one Pb atom on free-standing monolayer 1H-NbS2 with one S vacancy in the upper face, where it lands from above by rev-vdW-DF2 -> shortest Pb-S distance 2.92 Å